First-principles data

According to HSE06@PBE, fluorite CdF2 (biaxially strained by +0.8% in the (001) plane) has a computed band-gap energy of 5.06 eV. Experimentally, unstrained CdF2 (Fm-3m) has a band gap of 8.0 eV (approximate).
At the WC level, TiSiO4 (I-4m2) shows a computed band-gap energy of 2.11 eV.